First-principles data

TM predicts that trigonal La2Au2SbP (#156) (remark: doubtful: it includes the strain energy of another functional's geometry) has a formation enthalpy of -0.91 eV per atom. r2SCAN gives orthorhombic FeO (#63) (remark: doubtful: the cell's symmetry or starting geometry may have kept it from a lower structure) a frequency of the highest optical mode at Γ in the computed cell of 501.8 cm-1.